Computed values

Task: estimate the SevenNet-l3i5 (machine-learned potential) result for cubic perovskite lead titanate (started as Pm-3m).
Answer: total-energy difference E − E_I4/m 35.72 meV/atom